At the r²SCAN level, InNbF6 (#166) shows a convex hull distance ΔE_hull of 46 meV atom⁻¹, a cohesive energy E_c of 4.75 eV/atom and a volumetric mass density of 3.86 g cm⁻³. According to r²SCAN, YZr (#57) has a bulk modulus B of 54 GPa.